Computed values

A neutral Si vacancy in Mg2IrSi2 (P4/mbm) (40-atom cell, from the pure elements) was studied in PET-OMAD-S (machine-learned potential), where its defect formation energy equals 2.10 eV.

Within TM, a (1 1 0)-oriented surface of HfMoSi4 (P4/mmm, #123) (t_film = 6.8 Å) is found to have a surface energy of 2.24 J/m2.

A (11-20)-oriented surface of K3LaBr6 (R-3, #148) (t_film = 12.4 Å) was studied in r2SCAN, where its electron affinity equals 2.90 eV.

Within r²SCAN+SOC, a neutral vacancy on the Hf sublattice (V_Hf) in HfPt6Ag (P4/mmm, #123) (pure-element reservoirs, 32-atom supercell) (remark: doubtful: it includes the strain energy of another functional's geometry) is found to have a defect formation energy of 5.74 eV.

Within PBEsol+DMFT, In-site Sc (Sc_In) in antiperovskite Ni3InN (1/8 substitution) is found to have a largest lasting moment of a d shell in the paramagnet of 0.052 μB and a largest instantaneous moment of a d shell of 1.019 μB.

GdPt2Ge2 (P4/nmm, #129) was studied in PET-OMat-S (machine-learned potential), where its shear modulus (Hill average) equals 22.90 GPa, its Young's modulus (Hill average) equals 64.71 GPa, its elastic constant C11 equals 145.5 GPa, its elastic constant C12 equals 97.94 GPa, its elastic constant C13 equals 120.5 GPa and its elastic constant C33 equals 164.2 GPa.

Within LDA, the (001) surface of YCu4 (I4/mmm) (6.7 Å film) (remark: doubtful: it includes the strain energy of another functional's geometry) is found to have a surface energy of 1.41 J/m2.

Within HSE06, a neutral vacancy on the As sublattice (V_As) (next to 2 Al and 2 In) in InGa2AlAs4 (Pmm2, #25) (32 atoms/cell) is found to have a calculated widest gap near the Fermi level of 0.595 eV and a calculated gap between filled and empty levels of 0.000 eV.

Within HLE17, Te substituting for Sb (site 3 of 4) in Al8PAs3Sb4 (R3m) (8.33% Te) is found to have a calculated widest gap near the Fermi level of 1.245 eV and a calculated gap between filled and empty levels of 0.000 eV.

Within HSE06, Pb substituting for Au in BaAgAuS2 (C2/m) (1 in 6) is found to have a calculated widest gap near the Fermi level of 2.198 eV and a calculated gap between filled and empty levels of 0.000 eV.

Within LDA (VWN), a (1 1 0)-oriented surface of CoFe (Pm-3m, #221) (t_film = 9.9 Å) is found to have a density of states within about 0.2 eV of the Fermi level of 0.748 states/eV per atom, a spin polarisation near the Fermi level of -57.05 % and a largest spin moment on one atom of 2.784 μB.

Within PBEsol, a neutral Cu vacancy in PdCuIn4 (I422) (24-atom cell, from the pure elements) is found to have a defect formation energy of 0.51 eV.

TiAuAl (F-43m, #216) was studied in PBEsol, where its Poisson's ratio (Hill average) equals 0.305, its longitudinal speed of sound in a polycrystal equals 5.037 km/s, its transverse speed of sound in a polycrystal equals 2.666 km/s and its elastic Debye temperature equals 336.3 K.

A (1 1 0)-oriented surface of cesium iodate (CsIO3) (Pmn2_1, #31) (t_film = 15.0 Å) was studied in r²SCAN+rVV10, where its ionization energy equals 6.00 eV.

Pt2Cu3 (P4_2/m, #84) was studied in PBEsol, where its bulk modulus equals 212 GPa.

Within HSE06, a (0 0 1)-oriented surface of PtAu4Ag4 (I4/mmm, #139) (t_film = 6.2 Å) (remark: doubtful: it includes the strain energy of another functional's geometry) is found to have a surface energy of 1.01 J/m2.